DFT results

Compound & Symmetry & Case & Theory & Result \\
\hline
W & Pm-3n, No. 223 & A15 phase, under uniaxial tensile stress along [111] & r2SCAN meta-GGA & ε_trans along [1-10] at ε_axial = +1% -0.3 %; ε_trans along [1-10] at ε_axial = +2.5% -0.8 %; ε_trans along [1-10] at ε_axial = +5% -1.6 %; ε_trans along [1-10] at ε_axial = +7.5% -2.4 %; ε_trans along [1-10] at ε_axial = +10% -3.1 %; ε_trans along [1-10] at ε_axial = +12.5% -3.8 % \\
AlAs & F-43m, No. 216 & under uniaxial tension along [210], all other stress components relaxed & r2SCAN meta-GGA & ε_trans along [001] at ε_axial = +30% -18.5 % \\